Calculated properties

triclinic C$_{8}$H$_{6}$BCl$_{2}$N [#2]
functional: r2SCAN+rVV10
per-atom electron population of the occupied C(2p) states: 2.8
centroid of the occupied C 2p PDOS (E$_{VBM}$ = 0): -4.79 eV
per-atom electron population of the occupied H(1s) states: 0.7
centroid of the occupied H 1s PDOS (E$_{VBM}$ = 0): -6.01 eV
per-atom electron population of the occupied B(2p) states: 1.8
centroid of the occupied B 2p PDOS (E$_{VBM}$ = 0): -4.20 eV

monoclinic CuP$_{2}$Se$_{6}$ [#15]
functional: r2SCAN+rVV10
per-atom electron population of the occupied Cu(3d) states: 9.7
centroid of the occupied Cu 3d PDOS (E$_{F}$ = 0): -2.14 eV
per-atom electron population of the occupied P(3p) states: 3.0
per-atom electron population of the occupied Se(4p) states: 4.3
centroid of the occupied Se 4p PDOS (E$_{F}$ = 0): -2.87 eV

tetragonal TaNb$_{2}$Ga [#123]
functional: DFT-r2SCAN
per-atom electron population of the occupied Ga(4p) states: 2.3
centroid of the occupied Ga 4p PDOS (E$_{F}$ = 0): -2.80 eV

Nb2Co4P3 [P-62m]
functional: DFT-r2SCAN
per-atom electron population of the occupied Nb(4d) states: 4.4
centroid of the occupied Nb 4d PDOS (E$_{F}$ = 0): -3.30 eV
per-atom electron population of the occupied Co(3d) states: 7.9
centroid of the occupied Co 3d PDOS (E$_{F}$ = 0): -2.37 eV
per-atom electron population of the occupied P(3p) states: 3.7
centroid of the occupied P 3p PDOS (E$_{F}$ = 0): -5.71 eV

orthorhombic Cu$_{2}$NiSe$_{2}$ [#72]
functional: DFT-r2SCAN
per-atom electron population of the occupied Cu(3d) states: 9.7
centroid of the occupied Cu 3d PDOS (E$_{F}$ = 0): -2.63 eV
per-atom electron population of the occupied Ni(3d) states: 8.8
centroid of the occupied Ni 3d PDOS (E$_{F}$ = 0): -2.21 eV
per-atom electron population of the occupied Se(4p) states: 4.7
centroid of the occupied Se 4p PDOS (E$_{F}$ = 0): -4.46 eV

rhombohedral Zr$_{2}$BSe [#166]
functional: DFT-r2SCAN
per-atom electron population of the occupied Zr(4d) states: 2.9
centroid of the occupied Zr 4d PDOS (E$_{F}$ = 0): -2.83 eV
per-atom electron population of the occupied B(2p) states: 2.6
centroid of the occupied B 2p PDOS (E$_{F}$ = 0): -2.02 eV
per-atom electron population of the occupied Se(4p) states: 4.6
centroid of the occupied Se 4p PDOS (E$_{F}$ = 0): -4.55 eV

monoclinic CsTl$_{2}$PuCl$_{6}$ [#14]
functional: r2SCAN+U
per-atom electron population of the occupied Cs(5p) states: 6.0
centroid of the occupied Cs 5p PDOS (E$_{VBM}$ = 0): -7.75 eV
per-atom electron population of the occupied Tl(6s) states: 1.9
centroid of the occupied Tl 6s PDOS (E$_{VBM}$ = 0): -4.01 eV
per-atom electron population of the occupied Tl(6p) states: 0.7
per-atom electron population of the occupied Pu(6d) states: 1.8

tetragonal AgGa$_{5}$Se$_{8}$ [#111]
functional: r2SCAN+rVV10
per-atom electron population of the occupied Ag(4d) states: 9.8
centroid of the occupied Ag 4d PDOS (E$_{VBM}$ = 0): -3.34 eV
per-atom electron population of the occupied Ga(4s) states: 1.0
centroid of the occupied Ga 4s PDOS (E$_{VBM}$ = 0): -7.78 eV
per-atom electron population of the occupied Ga(4p) states: 1.7
per-atom electron population of the occupied Se(4p) states: 4.5

tetragonal BaAg$_{2}$P$_{2}$ [#139]
functional: DFT-r2SCAN
per-atom electron population of the occupied Ba(5p) states: 6.0
centroid of the occupied Ba 5p PDOS (E$_{F}$ = 0): -14.14 eV
per-atom electron population of the occupied Ag(4d) states: 9.8
centroid of the occupied Ag 4d PDOS (E$_{F}$ = 0): -5.46 eV
per-atom electron population of the occupied P(3p) states: 4.2
centroid of the occupied P 3p PDOS (E$_{F}$ = 0): -3.89 eV

monoclinic SrLa$_{5}$As$_{6}$ [#12]
functional: r2SCAN+rVV10
per-atom electron population of the occupied La(5d) states: 1.9
per-atom electron population of the occupied La(4f) states: 0.2
centroid of the occupied La 4f PDOS (E$_{F}$ = 0): -0.71 eV
per-atom electron population of the occupied As(4s) states: 1.6
centroid of the occupied As 4s PDOS (E$_{F}$ = 0): -9.12 eV
per-atom electron population of the occupied As(4p) states: 4.0

monoclinic Pa$_{2}$PN$_{5}$ [#15]
functional: DFT-r2SCAN
per-atom electron population of the occupied N(2p) states: 3.9
centroid of the occupied N 2p PDOS (E$_{VBM}$ = 0): -2.48 eV

C14H16Cl2N2O6 [P-1]
functional: r2SCAN+rVV10
per-atom electron population of the occupied C(2p) states: 2.5
centroid of the occupied C 2p PDOS (E$_{VBM}$ = 0): -5.37 eV
per-atom electron population of the occupied H(1s) states: 0.6
centroid of the occupied H 1s PDOS (E$_{VBM}$ = 0): -5.68 eV
per-atom electron population of the occupied O(2p) states: 4.6
centroid of the occupied O 2p PDOS (E$_{VBM}$ = 0): -4.09 eV

orthorhombic Co$_{6}$Al$_{5}$Ge [#65]
functional: DFT-r2SCAN
per-atom electron population of the occupied Co(3d) states: 8.1
centroid of the occupied Co 3d PDOS (E$_{F}$ = 0): -2.07 eV
per-atom electron population of the occupied Al(3p) states: 2.3
centroid of the occupied Al 3p PDOS (E$_{F}$ = 0): -4.55 eV
per-atom electron population of the occupied Ge(4s) states: 1.2
centroid of the occupied Ge 4s PDOS (E$_{F}$ = 0): -10.31 eV

LaYAuGa [F-43m]
functional: DFT-r2SCAN
per-atom electron population of the occupied Au(5d) states: 9.6
centroid of the occupied Au 5d PDOS (E$_{F}$ = 0): -4.89 eV
per-atom electron population of the occupied Ga(4s) states: 1.3
centroid of the occupied Ga 4s PDOS (E$_{F}$ = 0): -6.01 eV
per-atom electron population of the occupied Ga(4p) states: 2.4
centroid of the occupied Ga 4p PDOS (E$_{F}$ = 0): -1.51 eV

tetragonal Ti$_{2}$CrRu [#123]
functional: DFT-r2SCAN
per-atom electron population of the occupied Ti(3d) states: 2.8
centroid of the occupied Ti 3d PDOS (E$_{F}$ = 0): -1.92 eV
per-atom electron population of the occupied Cr(3d) states: 5.1
centroid of the occupied Cr 3d PDOS (E$_{F}$ = 0): -1.64 eV
per-atom electron population of the occupied Ru(4d) states: 7.4
centroid of the occupied Ru 4d PDOS (E$_{F}$ = 0): -2.74 eV

monoclinic PtC$_{10}$N$_{2}$H$_{10}$Cl$_{4}$ [#12]
functional: r2SCAN+rVV10
per-atom electron population of the occupied N(2p) states: 3.0
centroid of the occupied N 2p PDOS (E$_{VBM}$ = 0): -7.46 eV
per-atom electron population of the occupied H(1s) states: 0.6
centroid of the occupied H 1s PDOS (E$_{VBM}$ = 0): -7.28 eV
per-atom electron population of the occupied Pt(5d) states: 8.6
centroid of the occupied Pt 5d PDOS (E$_{VBM}$ = 0): -1.47 eV

orthorhombic Au$_{12}$In$_{3}$Sn [#25]
functional: DFT-r2SCAN
per-atom electron population of the occupied Sn(5s) states: 1.7
centroid of the occupied Sn 5s PDOS (E$_{F}$ = 0): -7.15 eV
per-atom electron population of the occupied Sn(5p) states: 2.8
centroid of the occupied Sn 5p PDOS (E$_{F}$ = 0): -4.17 eV

NaFe4Sb12 [Im-3]
functional: DFT-r2SCAN
per-atom electron population of the occupied Fe(3d) states: 7.0
centroid of the occupied Fe 3d PDOS (E$_{F}$ = 0): -1.91 eV
per-atom electron population of the occupied Sb(5s) states: 1.7
centroid of the occupied Sb 5s PDOS (E$_{F}$ = 0): -9.32 eV
per-atom electron population of the occupied Sb(5p) states: 3.4
centroid of the occupied Sb 5p PDOS (E$_{F}$ = 0): -3.08 eV

tetragonal Sr$_{2}$Mg$_{4}$Au$_{3}$In [#115]
functional: DFT-r2SCAN
per-atom electron population of the occupied Au(5d) states: 9.8
centroid of the occupied Au 5d PDOS (E$_{F}$ = 0): -4.85 eV
per-atom electron population of the occupied In(5s) states: 1.6
centroid of the occupied In 5s PDOS (E$_{F}$ = 0): -5.49 eV
per-atom electron population of the occupied In(5p) states: 3.3
centroid of the occupied In 5p PDOS (E$_{F}$ = 0): -2.06 eV

monoclinic La$_{5}$Ir$_{2}$Zn$_{5}$ [#12]
functional: DFT-r2SCAN
per-atom electron population of the occupied La(5d) states: 2.5
centroid of the occupied La 5d PDOS (E$_{F}$ = 0): -1.99 eV
per-atom electron population of the occupied La(4f) states: 0.2
centroid of the occupied La 4f PDOS (E$_{F}$ = 0): -1.60 eV
per-atom electron population of the occupied Ir(5d) states: 8.2
centroid of the occupied Ir 5d PDOS (E$_{F}$ = 0): -2.53 eV

CdRhNpO6 [P-31c]
functional: DFT-r2SCAN
per-atom electron population of the occupied Cd(4d) states: 9.9
centroid of the occupied Cd 4d PDOS (E$_{VBM}$ = 0): -7.17 eV
per-atom electron population of the occupied Rh(4d) states: 6.9
centroid of the occupied Rh 4d PDOS (E$_{VBM}$ = 0): -3.49 eV
per-atom electron population of the occupied Np(6d) states: 1.6
centroid of the occupied Np 6d PDOS (E$_{VBM}$ = 0): -4.54 eV

trigonal WMo$_{3}$Se$_{4}$S$_{4}$ [#156]
functional: r2SCAN+rVV10
per-atom electron population of the occupied S(3p) states: 4.3
centroid of the occupied S 3p PDOS (E$_{VBM}$ = 0): -4.09 eV

tetragonal HfTi$_{2}$InN [#123]
functional: DFT-r2SCAN
per-atom electron population of the occupied Hf(5d) states: 3.0
centroid of the occupied Hf 5d PDOS (E$_{F}$ = 0): -2.65 eV
per-atom electron population of the occupied Ti(3d) states: 2.8
centroid of the occupied Ti 3d PDOS (E$_{F}$ = 0): -2.00 eV
per-atom electron population of the occupied In(5s) states: 1.1
centroid of the occupied In 5s PDOS (E$_{F}$ = 0): -6.91 eV

orthorhombic YZn [#63]
functional: DFT-r2SCAN
per-atom electron population of the occupied Y(4d) states: 2.4
centroid of the occupied Y 4d PDOS (E$_{F}$ = 0): -1.38 eV
per-atom electron population of the occupied Zn(3d) states: 9.9
centroid of the occupied Zn 3d PDOS (E$_{F}$ = 0): -7.14 eV

orthorhombic TaVNiIr [#47]
functional: DFT-r2SCAN
per-atom electron population of the occupied Ta(5d) states: 4.1
centroid of the occupied Ta 5d PDOS (E$_{F}$ = 0): -3.03 eV
per-atom electron population of the occupied V(3d) states: 3.9
centroid of the occupied V 3d PDOS (E$_{F}$ = 0): -1.98 eV
per-atom electron population of the occupied Ni(3d) states: 8.8
centroid of the occupied Ni 3d PDOS (E$_{F}$ = 0): -2.25 eV

Ba2PdAu6Si [R-3m]
functional: DFT-r2SCAN
per-atom electron population of the occupied Si(3p) states: 3.3
centroid of the occupied Si 3p PDOS (E$_{F}$ = 0): -4.38 eV

tetragonal MgPtTaO$_{6}$ [#102]
functional: DFT-r2SCAN
per-atom electron population of the occupied Pt(5d) states: 7.3
centroid of the occupied Pt 5d PDOS (E$_{F}$ = 0): -4.36 eV
per-atom electron population of the occupied Ta(5d) states: 2.3
centroid of the occupied Ta 5d PDOS (E$_{F}$ = 0): -4.31 eV
per-atom electron population of the occupied O(2p) states: 5.0
centroid of the occupied O 2p PDOS (E$_{F}$ = 0): -3.20 eV

monoclinic Sr$_{2}$MgTeO$_{6}$ [#12]
functional: DFT-r2SCAN
per-atom electron population of the occupied Te(5s) states: 0.6
centroid of the occupied Te 5s PDOS (E$_{VBM}$ = 0): -9.07 eV
per-atom electron population of the occupied Te(5p) states: 1.2
centroid of the occupied Te 5p PDOS (E$_{VBM}$ = 0): -5.19 eV
per-atom electron population of the occupied O(2p) states: 5.2
centroid of the occupied O 2p PDOS (E$_{VBM}$ = 0): -2.06 eV

orthorhombic Sc$_{4}$GaBiN [#63]
functional: DFT-r2SCAN
per-atom electron population of the occupied Sc(3d) states: 1.7
centroid of the occupied Sc 3d PDOS (E$_{F}$ = 0): -2.41 eV
per-atom electron population of the occupied Ga(4s) states: 1.3
centroid of the occupied Ga 4s PDOS (E$_{F}$ = 0): -6.43 eV
per-atom electron population of the occupied Ga(4p) states: 2.8
centroid of the occupied Ga 4p PDOS (E$_{F}$ = 0): -1.66 eV

orthorhombic BaAgScSe$_{3}$ [#62]
functional: r2SCAN+rVV10
per-atom electron population of the occupied Ag(4d) states: 9.8
centroid of the occupied Ag 4d PDOS (E$_{VBM}$ = 0): -4.18 eV
per-atom electron population of the occupied Ba(5p) states: 6.0
centroid of the occupied Ba 5p PDOS (E$_{VBM}$ = 0): -13.07 eV
per-atom electron population of the occupied Sc(3d) states: 1.6
per-atom electron population of the occupied Se(4p) states: 5.0

hexagonal ScRu$_{2}$ [#194]
functional: DFT-r2SCAN
per-atom electron population of the occupied Sc(3d) states: 1.7
centroid of the occupied Sc 3d PDOS (E$_{F}$ = 0): -2.12 eV
per-atom electron population of the occupied Ru(4d) states: 7.3
centroid of the occupied Ru 4d PDOS (E$_{F}$ = 0): -2.82 eV

tetragonal TiRh$_{5}$As [#123]
functional: DFT-r2SCAN
per-atom electron population of the occupied Ti(3d) states: 2.7
centroid of the occupied Ti 3d PDOS (E$_{F}$ = 0): -2.26 eV
per-atom electron population of the occupied Rh(4d) states: 8.2
centroid of the occupied Rh 4d PDOS (E$_{F}$ = 0): -2.64 eV
per-atom electron population of the occupied As(4s) states: 1.5
centroid of the occupied As 4s PDOS (E$_{F}$ = 0): -12.51 eV